First-principles data

Task: estimate the HSE06-D3(BJ)//r2SCAN+rVV10 result for the reaction acetone → acetone* (bound by its C and its O, with one of the surface's OH pulled off it and onto the C in the product's settled form) on amorphous Al2O3 with 7.2 OH/nm² (cell footprint 1.11 nm²) (remark: r2SCAN+rVV10 missed its lab check on barriers; a lower path may exist; includes a surface proton's move; one patch of a glass that a learned potential made; the slab has a lower form).
Answer: activation barrier (from the adsorbed state) 1.15 eV